bare α-Al2O3 (0001) substrate, surface O atom (bonded to 5 Al; 2.2 Å below the adsorbate-free surface's top heavy atom; one of 2 alike) beside reacted SF4 (split into F3S (on O) and F (on Al)), surface coverage 0.73 nm⁻² by r2SCAN+rVV10 (remark: other products may be lower) -> min. O-Al bond distance 1.87 Å, O-Al bond length (max) 2.17 Å